| compound | case | theory | remark | result |
|---|---|---|---|---|
| individual gallium atom adsorbed on Si(111) whose outermost atoms are each terminated by one chlorine atom | - | rev-vdW-DF2 | the same calculation in r2SCAN+rVV10 missed its lab check on barriers | hopping diffusion barrier E_hop along the lowest-barrier direction 0.136 eV |
| amorphous In-Ga oxide (In:Ga = 1:5) | O atom (bonded to 2 In and 1 Ga; to 2 In and 2 Ga without the defect; 2.42 Å from the defect) at an O vacancy holding two H (charge +2; as one H on metal and a hydroxyl; the missing O was bonded to 3 Ga; nearest metals Ga at 1.9 Å, Ga at 2.2 Å, Ga at 2.3 Å, In at 3.5 Å and Ga at 3.7 Å) | r2SCAN meta-GGA | not checked against measurements; a learned potential made the glass; without the cell's charged background, about 0.2 eV higher per unit of positive charge; with the core hole its sign may differ | initial-state O 1s core-level shift (CLS) from the mean O binding energy in the defect-free film -0.08 eV; initial-state contribution to the O 1s binding energy shift, referenced to the same atom with no defect present 0.01 eV |
| gas-phase dissociative ionization e⁻ + NbCl4(NEtMe) → NbCl4 + NEtMe⁺ (rearranged) + 2 e⁻ | - | PBE0-D3(BJ)//ωB97X-D3(BJ) | not checked against measurements | thermochemical threshold at 0 K 7.70 eV |
| GaAs | Pt_i migration, path: the lowest for long-range travel, charge 0 | r2SCAN meta-GGA | this method missed its lab check | diffusion barrier at -1.5% volume change under isotropic (hydrostatic) strain 0.564 eV; diffusion barrier at +1.5% volume change under isotropic (hydrostatic) strain 0.585 eV; minimum hopping barrier among orientations at ε_biaxial = -2% in the (001) plane 0.534 eV; minimum hopping barrier among orientations at ε_biaxial = +2% in the (001) plane 0.526 eV; activation energy for migration in the most favorable orientation, uniaxially stressed along [110] to -1% strain 0.546 eV; activation energy for migration in the most favorable orientation, uniaxially stressed along [110] to +1% strain 0.565 eV |